Crystal & Case & Theory & Remark & Result \\
\hline
Al(N(CH3)2)(CH3) adsorbed on W(110) & - & rev-vdW-DF2 & this method missed its lab check & energy of formation from Al(s), CH4(g), NH3(g) and H2(g) -0.08 eV \\
H2O impurity (one molecule, intact or as two OH) in amorphous InGaZnO4 from a 3 K/ps quench & at a site beside a void where it rests at charge 0 as two hydroxyls, with O bonded to In at 2.18 Å, In at 2.31 Å, Zn at 2.38 Å, and O bonded to Zn at 2.05 Å, In at 2.12 Å, In at 2.38 Å, Fermi level at the conduction band minimum, against water vapour & HISS & a learned potential made the glass; not checked against measurements, and a related check on crystals missed; without dispersion; one site in one model & formation energy of the defect in the 0 charge state -0.66 eV \\
Al(C2H5)Cl* on Al-terminated Al3Ta(110) & - & r2SCAN+rVV10//rev-vdW-DF2 & the same calculation in rev-vdW-DF2 missed its lab check & energy of formation from Al(s), CH4(g), HCl(g) and H2(g) -0.69 eV \\
CH2C(O)CHC(CH2)O adsorbed on the ScSi (010) face terminated by scandium and silicon (c axis shortest, b axis longest) & - & r2SCAN+rVV10//rev-vdW-DF2 & the same calculation in rev-vdW-DF2 missed its lab check & E_f [CH4(g)/H2O(g)/H2(g) reference] 2.96 eV \\
N_O defect in a-In-Ga-Zn-O with a cation ratio of In:Ga:Zn = 3:2:1 & at an O site originally bonded to Ga at 1.89 Å, Zn at 1.94 Å, In at 2.18 Å, In at 2.49 Å, Fermi level at the conduction band minimum, against ½N2 and ½O2 & HISS & a learned potential made the glass; not checked against measurements, and a related check on crystals missed; a single hole may be bound too weakly; one site in one model & formation energy of the defect in the 0 charge state 4.82 eV \\
SiCH2CHCH2 adsorbed on Si-terminated IrSi(011) (axes b < a < c) & - & optB88-vdW//rev-vdW-DF2 & the same calculation in rev-vdW-DF2 missed its lab check & E_f [CH4(g)/SiH4(g)/H2(g) reference] 1.24 eV \\
cyclo[C(CH)CHCHCHCH] surface species on rhodium (111) & - & rev-vdW-DF2 & this method missed its lab check & ΔE_f [CH4(g)/H2(g) reference] 5.14 eV \\
SiBr2N(CH3)2/t-MoSi2(112) (Si-terminated) & - & rev-vdW-DF2 & this method missed its lab check & formation energy against CH4(g), NH3(g), SiH4(g), HBr(g) and H2(g) -1.98 eV \\
vacant O site near the interface of SiO2 on the (001) surface of Si0.5Ge0.5 strained to Si & 0.7 Å into the amorphous SiO2 from interface 2, at a site bonded to 2 Si, Fermi level at the VBM of Si0.5Ge0.5, against O2 molecules & HISS & one site in one model; includes a wider rearrangement of the stack; the carrier is trapped on other atoms nearby; not converged with the cell's size; not checked against measurements & formation energy, charge state -2 9.93 eV \\
Br-precovered Mo(110) (5.3 Br per nm²) with adsorbed CH3CH2O & 1.12 nm² cell & RPBE//rev-vdW-DF2 & the same calculation in rev-vdW-DF2 missed its lab check on clean surfaces; the layer rearranges into a higher form than its reference, and a lower one may exist & E_f [CH4(g)/H2O(g)/H2(g) reference] 1.66 eV; E_ads − E_ads(clean surface), positive if weaker 0.70 eV \\
molecular N2 trapped interstitially in an amorphous In/Ga/Zn oxide, In:Ga:Zn = 1:4:1 & at a site beside a void where it rests at charge 0 as an N2 molecule, with N bonded to no metal, and N bonded to no metal, Fermi level at the conduction band minimum, against N2 gas & HISS & a learned potential made the glass; not checked against measurements; without dispersion; one site in one model & formation energy of the defect in the 0 charge state 1.39 eV \\
Ni(CH3N(CH2)CH2CH(CH3)O) adsorbed on Ni-terminated δ-Ni2Si(100) (axes b < a < c) & - & RPBE//rev-vdW-DF2 & the same calculation in rev-vdW-DF2 missed its lab check & formation energy referenced to solid Ni and gas-phase CH4, NH3, H2O and H2 6.08 eV \\
CH3C(CH2)(CH3)N adsorbed on N-terminated ε-TaN(10-11) & - & optB88-vdW//rev-vdW-DF2 & the same calculation in rev-vdW-DF2 missed its lab check & E_f [CH4(g)/NH3(g)/H2(g) reference] 0.86 eV \\
O interstitial in 2:3:1 (In:Ga:Zn) amorphous In-Ga-Zn oxide & at a site where it rests at charge 0 as a peroxide ion, with O bonded to Ga at 1.97 Å, In at 2.33 Å, In at 2.58 Å, and O bonded to In at 2.29 Å, In at 2.43 Å, Fermi level at the conduction band minimum, against ½O2 & HISS & a learned potential made the glass; not checked against measurements, and a related check on crystals missed; a single hole may be bound too weakly; one site in one model & formation energy of the defect in the -1 charge state -0.45 eV \\
H_i near the a-Hf0.5Zr0.5O2/a-SiO2 interface & 4.5 Å into the amorphous Hf0.5Zr0.5O2 from interface 1, bonded to 1 O at charge +2, bonded to 1 Hf + 1 Zr at charge -2, Fermi level at the VBM of amorphous Hf0.5Zr0.5O2, against H2 molecules & HSE06 hybrid DFT & one site in one model; the H stays a proton, with its electrons on the stack's own atoms; not checked against measurements & formation energy, charge state 0 1.66 eV \\
Ti(HN(CH3)2)(NH2) adsorbed on N/Ti-terminated TiN(100) & - & rev-vdW-DF2 & this method missed its lab check & energy of formation from Ti(s), CH4(g), NH3(g) and H2(g) 0.87 eV \\
F_O defect in a-In-Ga-Zn-O with a cation ratio of In:Ga:Zn = 3:1:2 & at an O site originally bonded to In at 2.08 Å, In at 2.16 Å, In at 2.20 Å, In at 2.28 Å, Fermi level at the conduction band minimum, against ½F2 and ½O2 & HSE06 (relaxed in HSE06) & a learned potential made the glass; not checked against measurements; one site in one model & formation energy of the defect in the +1 charge state -0.54 eV; formation energy of the defect in the -1 charge state 0.62 eV \\
CH2CHCH2/Co(0001) adsorption system & - & r2SCAN+rVV10//rev-vdW-DF2 & the same calculation in rev-vdW-DF2 missed its lab check & ΔE_f [CH4(g)/H2(g) reference] 1.91 eV \\
C adsorbed atomically on PtSi(011) with Si termination (axes b < a < c) & - & optB88-vdW//rev-vdW-DF2 & the same calculation in rev-vdW-DF2 missed its lab check & ΔE_f [CH4(g)/H2(g) reference] 3.41 eV \\
O_i near the a-Al2O3/a-InGaZn4O7 interface & 0.3 Å into the amorphous Al2O3 from interface 2, bonded to 1 Al + 1 O at charge 0, bonded to 2 Al + 1 Ga at charge -2, Fermi level at the VBM of amorphous InGaZn4O7, against O2 molecules & r2SCAN meta-GGA & one site in one model; not converged with the cell's size; not checked against measurements & formation energy, charge state -1 1.26 eV; formation energy, charge state -2 1.89 eV \\
CH3O adsorbed on the Si-terminated HfSi(210) surface (b < c < a) & - & rev-vdW-DF2 & this method missed its lab check & E_f [CH4(g)/H2O(g)/H2(g) reference] -0.37 eV \\
H interstitial near the interface of noncrystalline SiO2 on noncrystalline InGaZnO4 (model 2) & 5.0 Å into the amorphous SiO2 from interface 2, bonded to 1 O at charge +1, bonded to 1 Si at charge -1, Fermi level at the VBM of amorphous InGaZnO4, against H2 molecules & r2SCAN meta-GGA & one site in one model; not checked against measurements & formation energy, charge state +1 -1.36 eV; formation energy, charge state 0 2.87 eV; formation energy, charge state -1 3.93 eV \\
H_i near the a-Al2O3/a-InGaZnO4 interface & 0.1 Å into the amorphous Al2O3 from interface 2, bonded to 1 O at charge +1, bonded to 1 Ga at charge -1, Fermi level at the VBM of amorphous InGaZnO4, against H2 molecules & HSE06 hybrid DFT & one site in one model; its depth differs with its charge; not checked against measurements & formation energy, charge state +1 -3.47 eV \\
Cp adsorbed on Ru(10-15) & - & RPBE//rev-vdW-DF2 & the same calculation in rev-vdW-DF2 missed its lab check & ΔE_f [CH4(g)/H2(g) reference] 5.15 eV \\
oxygen vacancy in amorphous mixed Ga–Zn oxide, metal ratio Ga:Zn = 1:5 & mean over sites, Fermi level at the conduction band minimum, against ½O2 & HISS & a learned potential made the glass; not checked against measurements & formation energy of the defect in the +2 charge state 5.19 eV; formation energy of the defect in the 0 charge state 3.85 eV \\
an interstitial N2 molecule in amorphous In-Ga oxide (In:Ga = 3:1) & at a site beside a void where it rests at charge 0 as an N2 molecule, with N bonded to no metal, and N bonded to no metal, Fermi level at the conduction band minimum, against N2 gas & DD-PBE0 & a learned potential made the glass; not checked against measurements; without dispersion; one site in one model & formation energy of the defect in the 0 charge state 1.51 eV \\
O-precovered Ir(111) (5.8 O per nm²) with adsorbed CCH2CH2CCCHCHC & 1.03 nm² cell & optB88-vdW//rev-vdW-DF2 & the same calculation in rev-vdW-DF2 missed its lab check on clean surfaces; the layer rearranges into a higher form than its reference, and a lower one may exist & ΔE_f [CH4(g)/H2(g) reference] 8.57 eV; E_ads − E_ads(clean surface), positive if weaker 1.65 eV \\
H_i near the a-HfO2/a-InGaZnO4 interface & 1.8 Å into the amorphous HfO2 from interface 1, bonded to 1 O at charge +1, bonded to 1 In + 1 Zn at charge -1, Fermi level at the VBM of amorphous InGaZnO4, against H2 molecules & r2SCAN meta-GGA & one site in one model; its depth differs with its charge; not checked against measurements & formation energy, charge state -1 3.36 eV \\
Al(acac)(CH3)/Ni(111) adsorption complex & acac: acetylacetonate & optB88-vdW//rev-vdW-DF2 & the same calculation in rev-vdW-DF2 missed its lab check & energy of formation from Al(s), CH4(g), H2O(g) and H2(g) 2.04 eV \\
self-trapped holes (a peroxide at charge +2) in amorphous In-Ga-Zn oxide (In:Ga:Zn = 1:3:2) & on atoms within a few Å of an O site at the top of the valence band, originally bonded to Zn at 1.90 Å, Zn at 1.91 Å, In at 2.06 Å, Fermi level at the conduction band minimum, against the perfect film & r2SCAN meta-GGA & a learned potential made the glass; not checked against measurements, and a related check on crystals missed; one site in one model; the holes would rather be in the valence band & formation energy of the defect in the +2 charge state 3.95 eV \\
Ti(CH3)2Cp adsorbed on Si-terminated TiSi(210) (axes b < c < a) & - & r2SCAN+rVV10//rev-vdW-DF2 & the same calculation in rev-vdW-DF2 missed its lab check & formation energy w.r.t. Ti(s) + CH4(g) + H2(g) 5.14 eV \\
adsorbed Ru(CO)2 on the Ru/Si-terminated (110) surface of CsCl-type RuSi & - & optB88-vdW//rev-vdW-DF2 & the same calculation in rev-vdW-DF2 missed its lab check & energy of formation from Ru(s), CH4(g), H2O(g) and H2(g) 2.93 eV \\